Computed values

formula & symmetry & theory & optical dielectric constant (real part, 633 nm) & optical dielectric constant (imaginary part, 633 nm) \\
\hline
Ca₄Au₃Ge & Pmm2, orthorhombic & r²SCAN & -3.2 & 11 \\
Y₂Ni₂Zn & Immm, orthorhombic & r²SCAN & -1.3 & 19 \\